Q: What does r²SCAN+rVV10 give for substitutional aluminum on the magnesium site (Al(Mg)) (11-fold site) in Mg4Ag2Cu (space group R-3m) (1 out of 16)?
A: The substitution energy is 0.0 eV.

Task: estimate the r2SCAN meta-GGA result for Ba2PtCuZn6(10-10) surface (space group R-3m) (7.6 Å thick).
Answer: surface energy 0.8 J/m²

Q: What does r2SCAN meta-GGA give for a neutral germanium vacancy (V(Ge)) (site 2 of 11) in Sn2Ge11Si3 (space group Pm) (supercell of 32 atoms) (remark: doubtful: a label or description may not fit the structure that was computed)?
A: The calculated gap between filled and empty levels is 0.000 eV.

Q: What does r2SCAN meta-GGA give for a neutral silver-on-platinum antisite defect (Ag(Pt)) (next to 5 Ag and 7 Pt) in Pt7Ag5 (space group P2/m) (Pt-rich environment, 24 atoms per supercell)?
A: The formation energy is -0.2 eV.

Q: What does HSE06 hybrid DFT give for Ga substituting for Co (site 2 of 2) in RhCo2Ni3Al6 (space group Amm2) (1 in 4) (remark: doubtful)?
A: The substitution energy is 0.2 eV.

Q: What does MS1 give for NbPtAu(001) surface (space group Cmcm) (11.6 Å thick)?
A: The density of states within about 0.2 eV of the Fermi level is 0.836 states/eV per atom.

Task: estimate the DFT (PBEsol) result for LaPdSb2(100) surface (space group P4/nmm) (4.5 Å thick).
Answer: density of states within about 0.2 eV of the Fermi level 0.551 states/eV per atom

Task: estimate the DFT (PBEsol) result for substitutional niobium on the nickel site (Nb(Ni)) in hexagonal perovskite barium nickelate (1 out of 6).
Answer: substitution energy -5.5 eV

Task: estimate the HSE06 hybrid DFT result for Ni2Cu5 (space group Immm).
Answer: calculated band gap 0.0 eV

Q: What does r2SCAN meta-GGA give for orthorhombic copper germanium selenide?
A: The density of states within about 0.2 eV of the Fermi level is 0.128 states/eV per atom.

Task: estimate the HSE03 result for substitutional lithium on the silver site (Li(Ag)) in Ba2Ag (space group P-3m1) (1 out of 9).
Answer: density of states within about 0.4 eV of the Fermi level 1.040 states/eV per atom

Task: estimate the SOGGA result for the (100) surface of Mg2HgZn2Te5 (space group Imm2) (8.9 Å film).
Answer: calculated smallest direct gap 1.673 eV

Q: What does HSE12 give for substitutional tellurium on the sulfur site (Te(S)) (site 3 of 8) in Cd5Hg3S8 (space group P3m1) (1 out of 24) (remark: doubtful)?
A: The calculated widest gap near the Fermi level is 1.302 eV.

Task: estimate the BLYP result for the (100) surface of LaNiAs2 (space group P4/nmm) (4.0 Å film).
Answer: density of states within about 0.2 eV of the Fermi level 0.535 states/eV per atom

Q: What does DFT (PBEsol) give for substitutional nickel on the zinc site (Ni(Zn)) (site 3 of 5) in Ca2Zn7In (space group P-4m2) (7.14% Ni doping)?
A: The density of states within about 0.4 eV of the Fermi level is 0.475 states/eV per atom.

Q: What does r2SCAN meta-GGA give for NiCu2Zn3(10-10) surface (space group P-3m1) (7.1 Å thick)?
A: The density of states within about 0.2 eV of the Fermi level is 0.405 states/eV per atom.

Q: What does optB88-vdW give for substitutional lead on the titanium site (Pb(Ti)) (next to 10 Pd and 4 Ti) in Ti3Pd5 (space group P4/mmm) (1 out of 12)?
A: The density of states within about 0.4 eV of the Fermi level is 0.836 states/eV per atom.

Task: estimate the DFT (PBEsol) result for Pb substituting for Cu in SrYCuSe3 (space group Cmcm) (1 in 6).
Answer: calculated widest gap near the Fermi level 0.937 eV and calculated gap between filled and empty levels 0.000 eV

Task: estimate the r2SCAN meta-GGA result for substitutional lanthanum on the tungsten site (La(W)) in wolframite-type magnesium tungstate (1 out of 8) (remark: doubtful: the cell isn't fully relaxed).
Answer: substitution energy 5.2 eV

Task: estimate the r2SCAN meta-GGA result for Zr3RhGa5 (space group P-62m).
Answer: formation energy -0.8 eV per atom

Q: What does HSE06+D3(BJ) give for a neutral W vacancy (site 2 of 2) in VW2TaS8 (space group P3m1) (36-atom cell, from the pure elements) (remark: doubtful: it includes the strain energy of another functional's geometry)?
A: The formation energy is 6.3 eV.

Q: What does PET-MAD-S 1.6 (machine-learned potential) give for Pt3AuZn2 (space group P4/mmm)?
A: The bulk modulus is 172 GPa.

Task: estimate the r2SCAN meta-GGA result for a neutral chromium vacancy (V(Cr)) (site 1 of 2) in Cr5MnSi2 (space group P-4m2) (supercell of 32 atoms) (remark: doubtful).
Answer: density of states within about 0.4 eV of the Fermi level 0.689 states/eV per atom, spin polarisation near the Fermi level 8.32 %, net spin moment of the cell 3.764 μB and largest spin moment on one atom 2.666 μB

Q: What does DFT-LDA give for the (100) surface of Mo2CoNi (space group I4/mmm) (3.7 Å film)?
A: The largest spin moment on one atom is 0.000 μB.

Q: What does HSE03 give for Zr2Cu2GeSiP2 (space group P-4m2)?
A: The density of states within about 0.4 eV of the Fermi level is 0.124 states/eV per atom.

Task: estimate the r2SCAN meta-GGA result for the (110) surface of RbIn4I5 (space group I4/m) (7.7 Å film).
Answer: surface energy 0.1 J/m²

Task: estimate the PBEsol+SOC result for UHg2(10-10) surface (space group P6/mmm) (8.8 Å thick) (remark: doubtful: the reference from which the result counts may be unsound).
Answer: surface energy 1.1 J/m²

Q: What does DFT-LDA give for TiCoNiCu (space group P4mm) (remark: doubtful: it includes the strain energy of another functional's geometry)?
A: The formation energy is -0.3 eV per atom.

Q: What does PET-OMat-S (machine-learned potential) give for a neutral ruthenium vacancy (V(Ru)) (site 2 of 3) in Ru7IrSi8 (space group Fmmm) (pure-element reservoirs, 32-atom supercell)?
A: The formation energy is 2.0 eV.

Q: What does HSE06 hybrid DFT give for Bi4Se4TeS (space group C2/m)?
A: The calculated band gap is 0.9 eV.

Task: estimate the r2SCAN meta-GGA result for a neutral aluminum-on-titanium antisite defect (Al(Ti)) (site 5 of 6) in Ti6Cu5Al (space group P4mm) (supercell of 48 atoms) (remark: doubtful: the result may have an error that comes from the set-up or the analysis).
Answer: mean outward shift of the defect site's first shell of neighbours -0.018 Å

Q: What does TASK give for NaCaCoH6(110) surface (space group F-43m) (9.8 Å thick)?
A: The calculated band gap is 2.5 eV.